Simulation summary

Crystal & Symmetry & System & Functional & Calculated E$_{g}$^dir [eV] & expt. \\
\hline
4H diamond (C) & - & (0001) facet, 12.4-Å-thick slab passivated with hydrogen & PW91 & 2.533 & bulk C (diamond, Fd-3m): smallest direct gap 7.4 eV (298 K) \\
Sb$_{2}$AsS$_{2}$ (110) surface & C2/m, #12 & slab thickness = 14.7 Å & revPBE+D3(BJ) & 0.422 & - \\